Computed values

Ba2TiSnO6 (P4/mmm), -3% biaxial strain in the (110) plane
functional: GGA-PBEsol
average in-plane normal stress (+ tensile, − compressive): -11.51 GPa

KSb2 (Fd-3m)
functional: PBEsol+D3(BJ)
remark: doubtful
density of states N(E) averaged over approximately EF ± 0.2 eV: 0.843 states/eV per atom

FeB-type lanthanum monosilicide
functional: GGA-PBE
remark: doubtful: it includes the strain energy of another functional's geometry
E_f: -0.74 eV per atom
experimental value: formation enthalpy -130 kJ/mol (298 K)

Ag2H2OS (Pm)
functional: GGA-PBEsol
calculated density: 5.320 g/cm³
average nearest-neighbour interatomic distance: 1.544 angstrom
lattice constant a: 4.182 angstrom
lattice constant b: 4.160 angstrom
c: 4.809 angstrom
interaxial angle β in the conventional cell: 97.47 degrees